Relaxed structures from a DFT study of Pd on Si's site at the 30° Shockley partial in Si (Fd-3m)

They can include metastable forms and reference structures, such as a clean host or a free molecule. Learned potentials proposed many of the starting structures, and made any amorphous part.

The defect in the perfect supercell (PdSi575, charge +2), relaxed in r2SCAN:
576
Lattice="20.0042 -18.8602 0 20.0042 18.8602 0 0 0 15.3993" pbc="T T T"
Si 20.005 -16.501 0
Si 22.229 -15.716 0
Si 15.56 -13.357 0
Si 22.227 -13.359 0
Si 17.783 -12.573 0
Si 24.451 -12.574 0
Si 11.114 -10.215 -0.001
Si 17.782 -10.215 -0.001
Si 24.447 -10.217 -0.001
Si 13.337 -9.431 0
Si 20.005 -9.429 0
Si 26.675 -9.431 0.002
Si 13.336 -7.073 0
Si 20.004 -7.072 0
Si 8.891 -6.288 0
Si 15.559 -6.287 0
Si 22.227 -6.284 0
Si 28.91 -6.273 0.01
Si 8.891 -3.93 0
Si 15.558 -3.929 0
Si 22.224 -3.927 0
Si 35.569 -3.92 0.009
Si 31.108 -3.152 0.014
Si 4.447 -3.143 0
Si 11.114 -3.145 0
Si 17.78 -3.143 0
Si 24.445 -3.14 0
Si 4.446 -0.786 0
Si 11.113 -0.787 0
Si 17.781 -0.786 0.001
Si 24.446 -0.783 0
Si 37.789 -0.782 0.002
Si 0.004 0.002 0
Si 6.669 -0.002 0
Si 13.335 -0.003 0
Si 20.003 0 0
Si 26.668 0.004 0.001
Si 33.343 0 0.003
Si 6.667 2.356 0.001
Si 13.336 2.355 0.001
Si 20.004 2.357 0.001
Si 26.67 2.361 0
Si 33.342 2.363 0
Si 8.89 3.138 0
Si 15.558 3.138 0.001
Si 22.226 3.144 0
Si 28.893 3.144 0
Si 35.565 3.144 0.001
Si 8.888 5.496 0.002
Si 15.562 5.497 0.002
Si 22.228 5.501 0.001
Si 28.895 5.503 0
Si 11.112 6.274 0.001
Si 17.784 6.282 0.001
Si 24.45 6.287 0
Si 31.118 6.286 0
Si 11.108 8.634 0.009
Si 17.788 8.639 0.001
Si 24.451 8.644 0.001
Si 20.009 9.429 0.001
Si 26.673 9.43 0
Si 13.356 11.771 0.017
Si 20.008 11.786 0.002
Si 26.672 11.787 0
Si 22.23 12.575 0.001
Si 22.228 14.931 0.001
Si 17.791 15.722 0.001
Si 18.895 -15.715 1.925
Si 18.894 -13.358 1.925
Si 25.559 -13.362 1.926
Si 14.449 -12.573 1.925
Si 21.117 -12.573 1.925
Si 14.448 -10.215 1.924
Si 21.116 -10.216 1.924
Si 27.779 -10.222 1.928
Si 10.003 -9.431 1.925
Si 16.671 -9.43 1.925
Si 23.34 -9.43 1.925
Si 10.002 -7.073 1.925
Si 16.671 -7.072 1.924
Si 23.342 -7.074 1.92
Si 30.003 -7.081 1.931
Si 12.225 -6.288 1.925
Si 18.893 -6.285 1.925
Si 25.568 -6.282 1.926
Si 32.214 -6.275 1.919
Si 5.557 -3.93 1.925
Si 12.224 -3.93 1.925
Si 18.892 -3.928 1.925
Si 25.557 -3.927 1.924
Si 32.236 -3.921 1.931
Si 7.78 -3.145 1.925
Si 14.447 -3.145 1.925
Si 21.114 -3.142 1.925
Si 27.777 -3.138 1.93
Si 34.456 -3.136 1.93
Si 1.112 -0.785 1.925
Si 7.779 -0.787 1.925
Si 14.447 -0.787 1.925
Si 21.114 -0.785 1.925
Si 27.781 -0.782 1.924
Si 34.456 -0.779 1.929
Si 3.335 0 1.925
Si 10.002 -0.003 1.925
Si 16.669 -0.001 1.926
Si 23.336 0.002 1.925
Si 30.004 -0.004 1.928
Si 36.679 0.004 1.926
Si 3.333 2.357 1.925
Si 10.001 2.355 1.926
Si 16.67 2.357 1.926
Si 23.337 2.359 1.925
Si 30.009 2.358 1.921
Si 36.677 2.361 1.926
Si 5.556 3.141 1.925
Si 12.224 3.137 1.925
Si 18.892 3.142 1.926
Si 25.559 3.145 1.925
Si 32.23 3.144 1.926
Si 12.224 5.496 1.927
Si 18.895 5.499 1.926
Si 25.561 5.502 1.925
Si 32.23 5.503 1.924
Si 7.777 6.282 1.926
Si 14.442 6.285 1.919
Si 21.116 6.286 1.926
Si 27.784 6.287 1.925
Si 14.452 8.649 1.933
Si 21.118 8.643 1.926
Si 27.784 8.644 1.925
Si 9.997 9.424 1.929
Si 16.672 9.428 1.92
Si 23.34 9.43 1.926
Si 16.667 11.781 1.933
Si 23.338 11.787 1.926
Si 18.892 12.579 1.919
Si 25.561 12.573 1.926
Si 18.896 14.934 1.927
Si 21.119 15.719 1.925
Si 22.228 -15.717 3.85
Si 15.56 -13.357 3.85
Si 22.226 -13.36 3.85
Si 17.783 -12.572 3.85
Si 11.115 -10.215 3.849
Si 17.782 -10.215 3.849
Si 13.338 -9.43 3.85
Si 20.005 -9.429 3.849
Si 13.337 -7.072 3.85
Si 20.007 -7.073 3.847
Si 15.56 -6.287 3.85
Si 22.231 -6.285 3.848
Si 8.89 -3.93 3.85
Si 15.558 -3.929 3.85
Si 22.226 -3.928 3.849
Si 28.895 -3.928 3.849
Si 4.447 -3.144 3.85
Si 11.113 -3.145 3.85
Si 4.445 -0.787 3.85
Si 11.113 -0.787 3.85
Si 24.449 -0.784 3.849
Si 6.668 -0.002 3.85
Si 13.335 -0.003 3.85
Si 26.672 2.359 3.849
Si 15.555 3.144 3.848
Si 28.895 3.142 3.848
Si 35.565 3.146 3.85
Si 15.557 5.505 3.85
Si 28.897 5.5 3.848
Si 17.78 6.286 3.849
Si 31.119 6.287 3.849
Si 13.329 9.429 3.85
Si 20.004 9.431 3.849
Si 19.999 11.786 3.85
Si 15.557 12.58 3.85
Si 22.224 12.576 3.848
Si 20.005 -16.501 3.85
Si 24.449 -12.575 3.85
Si 24.447 -10.218 3.85
Si 26.669 -9.432 3.851
Si 26.672 -7.076 3.851
Si 8.89 -6.288 3.85
Si 28.891 -6.284 3.853
Si 35.568 -3.923 3.853
Si 17.78 -3.142 3.85
Si 24.447 -3.141 3.85
Si 31.115 -3.139 3.853
Si 17.78 -0.784 3.851
Si 31.12 -0.782 3.851
Si 37.789 -0.782 3.851
Si 0.003 0.002 3.85
Si 20.003 0.001 3.85
Si 26.67 0.002 3.85
Si 33.342 0.005 3.851
Si 6.667 2.355 3.85
Si 13.335 2.355 3.851
Si 20.004 2.358 3.851
Si 33.343 2.362 3.85
Si 8.889 3.139 3.85
Si 22.226 3.144 3.85
Si 8.888 5.496 3.851
Si 22.227 5.501 3.851
Si 11.111 6.281 3.851
Si 24.449 6.287 3.85
Si 11.11 8.638 3.852
Si 17.783 8.643 3.852
Si 24.45 8.644 3.851
Si 26.673 9.429 3.85
Si 13.345 11.781 3.853
Si 26.671 11.786 3.851
Si 22.228 14.932 3.85
Si 17.786 15.721 3.851
Si 18.895 -15.715 5.775
Si 18.893 -13.358 5.774
Si 25.559 -13.362 5.774
Si 14.449 -12.572 5.774
Si 21.116 -12.573 5.774
Si 14.449 -10.214 5.774
Si 21.115 -10.216 5.774
Si 27.781 -10.22 5.774
Si 10.003 -9.431 5.774
Si 16.672 -9.429 5.774
Si 23.337 -9.43 5.774
Si 10.002 -7.073 5.775
Si 16.674 -7.072 5.774
Si 23.338 -7.074 5.774
Si 30.005 -7.076 5.774
Si 12.225 -6.287 5.775
Si 18.898 -6.286 5.774
Si 25.558 -6.285 5.774
Si 32.219 -6.279 5.775
Si 5.556 -3.93 5.775
Si 12.224 -3.93 5.775
Si 18.892 -3.929 5.774
Si 25.56 -3.929 5.774
Si 32.232 -3.925 5.774
Si 7.779 -3.145 5.775
Si 14.447 -3.144 5.775
Si 21.114 -3.142 5.774
Si 27.781 -3.141 5.773
Si 34.453 -3.138 5.775
Si 1.113 -0.785 5.775
Si 7.779 -0.788 5.775
Si 14.447 -0.787 5.775
Si 21.115 -0.785 5.774
Si 27.784 -0.784 5.774
Si 34.455 -0.781 5.775
Si 3.336 0 5.775
Si 10.001 -0.003 5.775
Si 16.667 0.002 5.775
Si 23.337 0.001 5.774
Si 30.005 0.003 5.774
Si 36.677 0.004 5.775
Si 3.334 2.357 5.775
Si 10.001 2.354 5.775
Si 16.668 2.363 5.775
Si 23.338 2.358 5.774
Si 30.008 2.36 5.774
Si 36.676 2.361 5.775
Si 5.556 3.142 5.775
Si 12.223 3.139 5.775
Si 18.891 3.144 5.775
Si 25.56 3.145 5.774
Si 32.23 3.146 5.774
Si 12.223 5.496 5.775
Si 18.892 5.502 5.775
Si 25.562 5.502 5.774
Si 32.231 5.504 5.774
Si 7.777 6.283 5.775
Si 14.443 6.285 5.775
Si 21.114 6.288 5.775
Si 27.785 6.284 5.774
Si 14.448 8.643 5.776
Si 21.115 8.644 5.775
Si 27.786 8.643 5.775
Si 9.998 9.427 5.774
Si 16.667 9.431 5.775
Si 23.337 9.431 5.775
Si 16.671 11.787 5.776
Si 23.332 11.787 5.775
Si 18.892 12.577 5.775
Si 25.557 12.573 5.775
Si 18.896 14.934 5.775
Si 21.118 15.719 5.775
Si 20.005 -16.501 7.699
Si 22.228 -15.717 7.699
Si 15.56 -13.357 7.699
Si 22.226 -13.36 7.699
Si 17.783 -12.572 7.699
Si 24.448 -12.575 7.699
Si 11.115 -10.215 7.7
Si 17.783 -10.215 7.7
Si 24.447 -10.218 7.698
Si 13.338 -9.43 7.699
Si 20.006 -9.429 7.699
Si 26.669 -9.432 7.697
Si 13.337 -7.072 7.699
Si 20.007 -7.072 7.701
Si 26.67 -7.076 7.697
Si 8.89 -6.287 7.699
Si 15.561 -6.287 7.699
Si 22.231 -6.285 7.7
Si 28.889 -6.283 7.692
Si 8.89 -3.93 7.7
Si 15.559 -3.929 7.699
Si 22.226 -3.928 7.699
Si 28.895 -3.928 7.699
Si 35.568 -3.924 7.697
Si 4.447 -3.143 7.7
Si 11.113 -3.145 7.7
Si 17.78 -3.143 7.698
Si 24.447 -3.141 7.697
Si 31.114 -3.138 7.693
Si 4.445 -0.786 7.7
Si 11.113 -0.787 7.7
Si 17.781 -0.784 7.699
Si 24.449 -0.784 7.699
Si 31.12 -0.781 7.698
Si 37.789 -0.783 7.699
Si 0.003 0.002 7.699
Si 6.668 -0.002 7.7
Si 13.335 -0.003 7.7
Si 20.003 0 7.699
Si 26.67 0.003 7.697
Si 33.342 0.005 7.697
Si 6.667 2.355 7.699
Si 13.335 2.355 7.7
Si 20.004 2.358 7.699
Si 26.672 2.36 7.699
Si 33.343 2.362 7.698
Si 8.889 3.14 7.699
Si 15.555 3.144 7.703
Si 22.226 3.144 7.699
Si 28.895 3.141 7.699
Si 35.565 3.147 7.699
Si 8.888 5.497 7.699
Si 15.557 5.505 7.701
Si 22.227 5.501 7.699
Si 28.897 5.5 7.701
Si 11.111 6.281 7.699
Si 17.779 6.286 7.701
Si 24.45 6.287 7.699
Si 31.119 6.287 7.699
Si 11.11 8.638 7.696
Si 17.782 8.644 7.699
Si 24.45 8.644 7.699
Si 13.329 9.429 7.701
Si 20.003 9.431 7.701
Si 26.673 9.429 7.699
Si 13.344 11.782 7.701
Si 19.998 11.787 7.702
Si 26.671 11.787 7.699
Si 15.557 12.58 7.701
Si 22.223 12.575 7.703
Si 22.228 14.932 7.7
Si 17.785 15.721 7.699
Si 18.896 -15.715 9.624
Si 18.894 -13.358 9.624
Si 25.559 -13.362 9.623
Si 14.449 -12.573 9.624
Si 21.117 -12.573 9.624
Si 14.448 -10.215 9.624
Si 21.116 -10.216 9.624
Si 27.779 -10.222 9.62
Si 10.003 -9.43 9.624
Si 16.672 -9.43 9.624
Si 23.34 -9.43 9.623
Si 10.002 -7.073 9.624
Si 16.671 -7.072 9.624
Si 23.341 -7.074 9.628
Si 30 -7.082 9.615
Si 12.225 -6.287 9.624
Si 18.893 -6.285 9.624
Si 25.567 -6.282 9.621
Si 32.209 -6.273 9.632
Si 5.557 -3.93 9.624
Si 12.224 -3.93 9.624
Si 18.892 -3.928 9.624
Si 25.557 -3.927 9.623
Si 32.235 -3.92 9.616
Si 7.78 -3.144 9.625
Si 14.447 -3.145 9.624
Si 21.114 -3.142 9.623
Si 27.776 -3.137 9.617
Si 34.456 -3.136 9.619
Si 1.112 -0.785 9.624
Si 7.779 -0.787 9.624
Si 14.447 -0.787 9.624
Si 21.114 -0.785 9.624
Si 27.781 -0.781 9.624
Si 34.456 -0.78 9.62
Si 3.336 0 9.624
Si 10.002 -0.002 9.625
Si 16.669 -0.001 9.624
Si 23.336 0.002 9.623
Si 30.004 -0.004 9.621
Si 36.679 0.004 9.623
Si 3.333 2.357 9.624
Si 10.001 2.356 9.624
Si 16.67 2.357 9.624
Si 23.338 2.359 9.624
Si 30.009 2.358 9.627
Si 36.677 2.361 9.623
Si 5.556 3.141 9.624
Si 12.224 3.138 9.625
Si 18.892 3.142 9.624
Si 25.559 3.145 9.623
Si 32.23 3.144 9.623
Si 12.223 5.496 9.622
Si 18.895 5.499 9.624
Si 25.561 5.502 9.624
Si 32.23 5.503 9.624
Si 7.777 6.282 9.623
Si 14.442 6.284 9.632
Si 21.116 6.286 9.624
Si 27.784 6.287 9.624
Si 14.451 8.648 9.62
Si 21.118 8.643 9.624
Si 27.785 8.645 9.624
Si 9.996 9.424 9.618
Si 16.67 9.429 9.63
Si 23.34 9.43 9.624
Si 16.663 11.783 9.622
Si 23.339 11.787 9.624
Si 18.89 12.578 9.633
Si 25.562 12.573 9.624
Si 18.896 14.934 9.623
Si 21.119 15.719 9.625
Si 20.005 -16.501 11.549
Si 22.229 -15.716 11.549
Si 15.56 -13.357 11.549
Si 22.227 -13.359 11.549
Si 17.783 -12.573 11.549
Si 24.451 -12.574 11.548
Si 11.114 -10.215 11.549
Si 17.782 -10.215 11.549
Si 24.447 -10.217 11.549
Si 13.337 -9.43 11.549
Si 20.005 -9.429 11.549
Si 26.674 -9.432 11.546
Si 13.336 -7.072 11.549
Si 20.004 -7.072 11.549
Si 8.891 -6.287 11.549
Si 15.559 -6.287 11.549
Si 22.228 -6.284 11.548
Si 28.904 -6.272 11.533
Si 8.891 -3.93 11.549
Si 15.558 -3.929 11.549
Si 22.224 -3.927 11.549
Si 28.883 -3.919 11.549
Si 35.568 -3.92 11.542
Si 31.107 -3.152 11.534
Si 4.447 -3.143 11.55
Si 11.114 -3.145 11.549
Si 17.78 -3.143 11.549
Si 24.445 -3.14 11.547
Si 4.446 -0.786 11.549
Si 11.113 -0.787 11.549
Si 17.781 -0.785 11.549
Si 24.447 -0.783 11.548
Si 37.789 -0.782 11.548
Si 0.005 0.002 11.549
Si 6.668 -0.002 11.549
Si 13.335 -0.003 11.55
Si 20.003 0 11.549
Si 26.668 0.004 11.547
Si 33.343 0.001 11.546
Si 6.667 2.356 11.549
Si 13.336 2.355 11.549
Si 20.004 2.357 11.549
Si 26.67 2.361 11.549
Si 33.342 2.363 11.549
Si 8.89 3.138 11.549
Si 15.558 3.138 11.549
Si 22.226 3.144 11.549
Si 28.894 3.143 11.548
Si 35.565 3.144 11.548
Si 8.887 5.496 11.547
Si 15.562 5.497 11.549
Si 22.228 5.501 11.549
Si 28.895 5.503 11.549
Si 11.111 6.273 11.549
Si 17.784 6.282 11.55
Si 24.45 6.287 11.549
Si 31.118 6.286 11.549
Si 11.107 8.634 11.539
Si 17.788 8.639 11.549
Si 24.451 8.644 11.549
Si 20.009 9.429 11.549
Si 26.673 9.43 11.549
Si 13.343 11.773 11.54
Si 20.008 11.785 11.549
Si 26.672 11.787 11.549
Si 22.23 12.574 11.549
Si 22.228 14.931 11.549
Si 17.791 15.722 11.549
Si 26.668 -7.078 11.556
Si 31.122 -0.775 11.556
Si 13.326 9.414 11.568
Si 15.562 12.586 11.571
Si 18.894 -15.719 13.474
Si 18.891 -13.36 13.474
Si 25.561 -13.355 13.474
Si 14.449 -12.574 13.474
Si 21.116 -12.574 13.474
Si 14.448 -10.215 13.474
Si 21.114 -10.217 13.474
Si 27.777 -10.212 13.474
Si 10.003 -9.431 13.474
Si 16.671 -9.43 13.474
Si 23.339 -9.43 13.474
Si 10.002 -7.073 13.474
Si 16.67 -7.072 13.474
Si 23.335 -7.073 13.474
Si 29.988 -7.081 13.468
Si 12.225 -6.288 13.474
Si 18.893 -6.286 13.474
Si 25.561 -6.281 13.474
Pd 32.228 -6.275 13.48
Si 5.557 -3.93 13.474
Si 12.224 -3.93 13.474
Si 18.891 -3.928 13.474
Si 25.553 -3.925 13.473
Si 32.225 -3.889 13.473
Si 34.466 -3.154 13.475
Si 7.78 -3.145 13.474
Si 14.447 -3.145 13.474
Si 21.113 -3.142 13.474
Si 27.774 -3.137 13.473
Si 1.114 -0.783 13.475
Si 7.779 -0.787 13.474
Si 14.447 -0.787 13.475
Si 21.114 -0.785 13.474
Si 27.777 -0.78 13.474
Si 34.446 -0.776 13.474
Si 3.338 0.002 13.474
Si 10.002 -0.003 13.475
Si 16.669 -0.001 13.475
Si 23.336 0.002 13.474
Si 30.001 0 13.474
Si 36.679 -0.004 13.475
Si 3.336 2.36 13.474
Si 10.001 2.355 13.475
Si 16.671 2.356 13.475
Si 23.337 2.359 13.474
Si 30.006 2.363 13.474
Si 36.672 2.358 13.474
Si 5.561 3.144 13.474
Si 12.224 3.138 13.475
Si 18.893 3.141 13.475
Si 25.559 3.145 13.474
Si 32.229 3.143 13.474
Si 12.225 5.498 13.475
Si 18.895 5.498 13.475
Si 25.561 5.502 13.474
Si 32.23 5.503 13.474
Si 7.787 6.284 13.474
Si 14.449 6.273 13.475
Si 21.117 6.286 13.475
Si 27.784 6.286 13.474
Si 14.461 8.632 13.475
Si 21.119 8.642 13.475
Si 27.784 8.644 13.474
Si 10.021 9.418 13.473
Si 16.679 9.423 13.474
Si 23.34 9.43 13.474
Si 16.684 11.779 13.475
Si 23.339 11.787 13.475
Si 18.904 12.576 13.475
Si 25.562 12.573 13.474
Si 18.896 14.933 13.474
Si 21.12 15.719 13.475
Si 26.672 -7.077 15.391
Si 28.884 -3.919 15.397
Si 31.122 -0.775 15.393
Si 13.328 9.414 15.383
Si 15.569 12.586 15.383
